clean W(100) surface, one impact of a neutral 25 eV He atom, perpendicular impact on a slab at 0 K, lateral offsets of 1.87 Å from an uppermost W and 0.60 Å from W lying 1.5 Å below the top, depth positive below the highest host atom
functional: r2SCAN molecular dynamics
remark: one trajectory, not a mean
depth of the incident particle at 0.4 fs: -2.97 Å
depth of the incident particle at 2.3 fs: -2.32 Å
depth of the incident particle at 4.1 fs: -1.67 Å
depth of the incident particle at 6.1 fs: -1.02 Å
depth of the incident particle at 8 fs: -0.37 Å
depth of the incident particle at 10.1 fs: 0.27 Å

bare Mo(110), one impact of a neutral 5 eV Cl atom, incident along the normal, aimed at a point 0.1 Å from the highest Mo atom, on a line that passes 0.10 Å from Mo at the top and 1.47 Å from Mo 2.1 Å below the top, slab at 0 K, depths below the host's highest atom, negative above it
functional: r2SCAN molecular dynamics
remark: one trajectory, not a mean
depth of the incident particle at 69.9 fs: -2.93 Å
depth of the incident particle at 89.8 fs: -3.53 Å

clean Pt(111) surface, one impact of a neutral 4 eV Xe atom, incident angle 45° (0° = normal), undeflected path 1.34 Å from one Pt and 1.03 Å from a second, both in the top layer, sample at 0 K, depths referenced to the topmost host atom, negative outward
functional: r2SCAN molecular dynamics
remark: one trajectory, not a mean
depth of the incident particle at 1.3 fs: -4.39 Å
depth of the incident particle at 27.2 fs: -3.93 Å
depth of the incident particle at 53.6 fs: -3.47 Å
depth of the incident particle at 80 fs: -3.00 Å
depth of the incident particle at 107 fs: -2.55 Å
depth of the incident particle at 136.1 fs: -2.14 Å

initially clean Si(100)-p(2×2) buckled-dimer surface with F at a coverage of 13.5 × 10¹⁴ cm⁻², one impact of a neutral 25 eV Ar atom, incidence ⊥ surface, F 0.72 Å off the incident axis at height 1.0 Å, Si 1.81 Å off it at depth 0.2 Å, slab T = 0 K, depth from the top host atom (+ below, − above)
functional: r2SCAN molecular dynamics
remark: one trajectory, not a mean
depth of the incident particle at 1.2 fs: -4.15 Å
depth of the incident particle at 7.1 fs: -3.50 Å
depth of the incident particle at 13.1 fs: -2.85 Å
depth of the incident particle at 19.6 fs: -2.21 Å
depth of the incident particle at 21.1 fs: -2.09 Å
depth of the incident particle at 30.2 fs: -1.57 Å

fluorinated monoclinic HfO2(-111), with 18.3 F per nm², one impact of a neutral 35 eV Ar atom, incident along the normal, aimed at a point 0.1 Å from the highest Hf atom, on a line that passes 0.54 Å from F 1.8 Å above the top and 0.10 Å from Hf at the top, slab at 0 K, depths below the host's highest atom, negative above it
functional: r2SCAN molecular dynamics
remark: one trajectory, not a mean
depth of the incident particle at 36 fs: -1.86 Å
depth of the incident particle at 49.5 fs: -1.67 Å
depth of the incident particle at 78.9 fs: -2.30 Å
depth of the incident particle at 106.6 fs: -3.11 Å
depth of the incident particle at 146.3 fs: -4.40 Å
depth of the incident particle at 172.2 fs: -5.24 Å

(0001) surface of graphite, one impact of a neutral 5 eV Ar atom, incident angle 60° (0° = normal), undeflected path 1.80 Å from one C and 0.95 Å from a second, both in the top layer, sample at 0 K, depths referenced to the topmost host atom, negative outward
functional: r2SCAN molecular dynamics
remark: one trajectory, not a mean
depth of the incident particle at 1.3 fs: -3.44 Å
depth of the incident particle at 15.6 fs: -3.09 Å
depth of the incident particle at 28.6 fs: -2.78 Å
depth of the incident particle at 41.6 fs: -2.51 Å
depth of the incident particle at 54.6 fs: -2.32 Å
depth of the incident particle at 57.2 fs: -2.30 Å

rearranged form of amorphous SiO2 with F, one impact of a neutral 25 eV Ar atom, incident along the normal, aimed at a point 0.1 Å from the middle of the widest gap between the top atoms, on a line that passes 1.84 Å from F 0.5 Å below the top and 1.56 Å from O 1.2 Å below the top, slab at 0 K, depths below the host's highest atom, negative above it
functional: r2SCAN molecular dynamics
remark: one trajectory, not a mean; a learned potential made the glass
depth of the incident particle at 1.2 fs: -2.16 Å
depth of the incident particle at 7.1 fs: -1.51 Å
depth of the incident particle at 13 fs: -0.87 Å
depth of the incident particle at 19.2 fs: -0.22 Å
depth of the incident particle at 25.8 fs: 0.42 Å
depth of the incident particle at 32.8 fs: 1.03 Å

initially bare Cu(111), after adding 9.1 Cl per nm², one impact of a neutral 25 eV Ar atom, incident along the normal, on a line that passes 0.30 Å from Cu 0.5 Å below the top and 1.30 Å from Cu 2.5 Å below the top, slab at 0 K, depths below the host's highest atom, negative above it
functional: r2SCAN molecular dynamics
remark: one trajectory, not a mean
depth of the incident particle at 40.9 fs: -0.84 Å
depth of the incident particle at 58.3 fs: -1.40 Å
depth of the incident particle at 76 fs: -2.03 Å
depth of the incident particle at 92.5 fs: -2.66 Å
depth of the incident particle at 108.9 fs: -3.31 Å
depth of the incident particle at 125.1 fs: -3.96 Å